compound & system & functional & remark & result \\
\hline
amorphous HfO2 surface with an OH density of 6.7 nm⁻² & reaction [C3H3N2]H* + Hf(NMe2)4 → [C3H3N2]Hf(NMe2)3* + HNMe2 (Hf(NMe2)4 = tetrakis(dimethylamido)hafnium) at a full inhibitor layer of imidazole (bound by imidazole + OH* → C3H3N2* + H2O; 3.3 per nm²), less one molecule per cell,, simulation cell cross-section 1.19 nm² & rev-vdW-DF2//r²SCAN+rVV10 & not checked against measurements; an unconfirmed saddle; one patch of a glass that a learned potential made; other bonds change too & ΔE‡ relative to the separated reactants -1.07 eV; E_TS − E_IS, with the adsorbed state as initial state (IS) -0.02 eV \\
TiN(111), with a full layer of NH in the places of the next N & reaction Ru(dmbd)(CO)3 → Ru(dmbd)(CO)2* + CO (Ru(dmbd)(CO)3 = tricarbonyl(2,3-dimethylbutadiene)ruthenium), 0.93 nm² cell & r²SCAN+rVV10 & the saddle may be that of another motion & d_TS(Ru–C) of the bond cleaved in the reaction 3.42 Å; lower bound for the imaginary normal-mode frequency of the first-order saddle point 36 1/cm; ZPE correction to E_TS (reference: separated reactants) -0.07 eV \\
bare (110) face of tungsten & (cyclopentadienyl)trimethoxohafnium adsorbed on a full inhibitor layer of aniline (bound by aniline → C6H6N* + ½ H2; 2.7 per nm²), simulation cell cross-section 1.48 nm² & transition-state theory on rev-vdW-DF2//r²SCAN+rVV10 & not checked against measurements; with estimated vibrations & Arrhenius desorption activation energy of the intact molecule at 250 °C 0.64 eV; lg(k_des/s⁻¹), molecular desorption, T = 150 °C 10.7; lg(k_des/s⁻¹), molecular desorption, T = 250 °C 12.2 \\
bare (111) face of copper & reaction Cu(dmap)2 → C10H23CuN2O2* + H* (by C-H scission; Cu(dmap)2 = bis(1-dimethylamino-2-propoxo)copper), simulation cell cross-section 1.48 nm² & optB88-vdW//r²SCAN+rVV10 & r2SCAN+rVV10 missed its lab check on barriers & ΔE‡ relative to the separated reactants -1.44 eV \\
bare Ru(0001) & (cyclopentadienyl)tris(dimethylamido)hafnium adsorbed on a full inhibitor layer of benzotriazole (bound by benzotriazole → C6H5N3*; 1.9 per nm²), 1.57 nm² cell & r²SCAN+rVV10 & - & shortest carbon–hydrogen distance, from the molecule to an inhibitor 2.30 Å; Hf height of the precursor above the pristine layer's top heavy atom 2.2 Å; Bader net charge of the adsorbate -0.02 e \\
amorphous Si3N4 with 4.3 NH2 and 4.3 NH per nm², carrying the product of N-H* + Ru(dmpd)2 → N-Ru(dmpd)* + Hdmpd & reaction Ru(dmpd)* + H2 → RuH(dmpd)* + H* (with that H on an atom that held the fragment), 1.16 nm² surface unit cell, gas-phase pressure of 10 Pa & transition-state theory on HSE06-D3(BJ)//r²SCAN+rVV10 & not checked against measurements; its edge-sharing tetrahedra may be unusually reactive; one patch of a glass that a learned potential made; the precursor's own reaction is doubtful; the product can fall back, so it assumes a further step that takes 1 s; the slab has a lower form & log10 of the site-normalised net rate (s⁻¹) at 150 °C, parallel reactions not considered -7.1; log10 of the site-normalised net rate (s⁻¹) at 250 °C, parallel reactions not considered -7.8; log10 of the site-normalised net rate (s⁻¹) at 350 °C, parallel reactions not considered -8.3; log10 of the site-normalised net rate (s⁻¹) at 450 °C, parallel reactions not considered -8.6 \\
methyl-functionalized amorphous SiO2 (model of SiOCH) with 2.8 Si-CH3/nm² and 1.4 OH/nm² & tricarbonyl(trimethylenemethane)ruthenium adsorbed on a full inhibitor layer of (tert-butyl)(dimethylamino)dimethylsilane (bound by SiMe2(tBu)(NMe2) + H* → SiC6H15* + C2H7N; 0.7 per nm²), 1.45 nm² surface unit cell, gas-phase pressure of 10 Pa & transition-state theory on rev-vdW-DF2//r²SCAN+rVV10 & not checked against measurements; one patch of a glass that a learned potential made; the slab may have a lower form; with estimated vibrations & log10(θ) at adsorption-desorption equilibrium for the intact molecule, 250 °C, reactions ignored -9.5 \\
amorphous MoO3 with 4.1 OH per nm² (a model of molybdenum's native oxide), carrying the product of Ru(dmbd)(CO)3 → Ru(dmbd)(CO)2* + CO & reaction Ru(dmbd)(CO)2* + H2 → RuH(dmbd)(CO)2* + H* (with that H on an atom that held the fragment), 1.46 nm² cell & rev-vdW-DF2//r²SCAN+rVV10 & not checked against measurements; a structure isn't fully relaxed; from a constrained structure, not a true saddle; its electronic state is in doubt; one patch of a glass that a learned potential made; the precursor's own reaction is doubtful; the reference surface relaxed to a lower form & ΔE‡ relative to the separated reactants 0.71 eV \\
bare (110) face of molybdenum & reaction AlCl3 → AlCl3* (between the inhibitors) at a full inhibitor layer of butanethiol (bound by BuSH → C4H9S* + ½ H2; 5.9 per nm²), less one molecule per cell,, 1.54 nm² surface unit cell, gas-phase pressure of 10 Pa & transition-state theory on r²SCAN+rVV10 & not checked against measurements; from a constrained structure, not a true saddle; the top may be a constrained point on the way into the layer; with estimated vibrations & log10 of the site-normalised net rate (s⁻¹) at 150 °C, parallel reactions not considered -0.5; log10 of the site-normalised net rate (s⁻¹) at 250 °C, parallel reactions not considered -0.4; log10 of the site-normalised net rate (s⁻¹) at 350 °C, parallel reactions not considered -0.3 \\
amorphous Al2O3 surface with an OH density of 7.2 nm⁻² & reaction [C2H3O2]* + Mo(PhEt)2 → [C2H3O2]Mo(PhEt)* + PhEt (Mo(PhEt)2 = bis(ethylbenzene)molybdenum) at a full inhibitor layer of acetic acid (bound by AcOH + OH* → C2H3O2* + H2O; 5.4 per nm²), 1.11 nm² surface unit cell, gas-phase pressure of 10 Pa & transition-state theory on optB88-vdW//r²SCAN+rVV10 & not checked against measurements; an unconfirmed saddle; one patch of a glass that a learned potential made; the reference layer relaxed to a lower form; the slab has a lower form; with estimated vibrations & log10 of the reaction probability at 250 °C -9.9 \\